compound	symmetry	system	functional	remark	result
Al1 F4 Li1	Cmmm, No. 65	-	r2SCAN	-	energy of formation -3.66 eV/atom
Al1 As1 O4	P2/c, No. 13	-	r2SCAN+D3(BJ)-ATM	-	hole mass (harmonic mean over directions) 1.728 m_e
Ga1 Li1 S4 Zn2	I-42m, No. 121	-	HSE06	-	mean electron mass 0.24 m_e
CsRbLi2Hg2S4	Cmm2	-	PBEsol	-	lowest optical phonon at the zone centre (negative if imaginary) 30.39 cm⁻¹; mean electronic relative permittivity 4.626; long-wavelength refractive index (mean over directions) 2.151
Ag1 Ga2 Ni2	P-3m1, No. 164	at the lattice parameters of Pt2AgGa2	LAK	-	density of states within about 0.2 eV of the Fermi level 0.534 states/eV per atom
Al2 In1 Mg1 Sr2	Cm, No. 8	-	r2SCAN	-	mean distance from In to its 10 nearest neighbours 3.282 Å; mean distance from Al to its 10 nearest neighbours 3.284 Å
Al9 Hf1 Nb1 W1	Fmm2, No. 42	-	HSE06	-	energy of formation -0.37 eV/atom
Ta3Mo2	R-3m	-	HSE06	-	lowest optical phonon at the zone centre (negative if imaginary) 139.1 cm⁻¹
Pt2 S2 Se4 Ti1	C2/m, No. 12	at the lattice parameters of HfPt2S2Se4	r2SCAN+D3(BJ)	without LO-TO splitting	top optical phonon 304 cm-1
InGa3P3As	Amm2	-1% uniaxial strain along [001]	r2SCAN	-	calculated band gap 1.37 eV
Ag4 Ni1	Fmmm, No. 69	-	r2SCAN	-	density of states within about 0.4 eV of the Fermi level 0.655 states/eV per atom; highest zone-centre vibration of the computed cell 212.2 cm⁻¹
Li2SiSe3	Cc	-	DD-r2SCANH+SOC	-	calculated band gap 4.22 eV
HfZr3Au2	P4mm	-	r2SCAN	-	energy of formation -0.46 eV/atom
LaAl	I4/mmm	-	PBEsol	-	density of states within about 0.2 eV of the Fermi level 0.973 states/eV per atom
K2HgSe2	I4/mmm	-	PBEsol	-	static permittivity 6.4
Be5 Cd1 Hg1 S7	R3m, No. 160	-	PBEsol	-	bulk modulus 81 GPa